First-principles data

Crystal  Symmetry  System  Functional  Remark  Result
Al2CuRu  Cmme, #67  (110) slab, film 8.6 angstroms in thickness  GGA-PBEsol  -  DOS within ~0.2 eV of EF 0.510 states/eV per atom
cuprite dicopper oxide  -  F at the O position (F_O), 1 out of 8  GGA-PBE  doubtful  net magnetic moment of the simulation cell (spin only) 0.087 Bohr magnetons; maximum spin magnetic moment on a single atom 0.003 Bohr magnetons
PbSe  Cmcm  sheet, 3 layers  DFT-LDA  -  ionization potential (IP) 4.7 eV
Fe2GaAs  P21  (100) surface, 13.6 Å film  GGA-PBE  doubtful  DOS within ~0.2 eV of EF 1.314 states/eV per atom
WMoGe2Si2  P4mm  -  GGA-PBEsol  -  DOS within ~0.4 eV of EF 0.189 states/eV per atom; polycrystalline shear modulus in the Voigt-Reuss-Hill approximation 169.6 GPa; VRH Young's modulus 399.2 GPa; second-order elastic constant C11 386.4 GPa; second-order elastic constant C12 121.5 GPa; second-order elastic constant C13 97.85 GPa
BiSbSe2Te  P2/m, #10  two-dimensional (2D) nanosheet, 1-layer  HSE06@PBE  -  conduction band minimum below the vacuum level 4.5 eV
Al3CoTi2  Pmm2, #25  -  AM05  doubtful: it includes the strain energy of another functional's geometry  formation energy per atom -0.4 eV atom⁻¹
zinc-blende tin monocarbide  F-43m, #216  (110) slab, 5.4 Å thick hydrogen-passivated film  HSE06@PBE  -  ionization potential (IP) 5.2 eV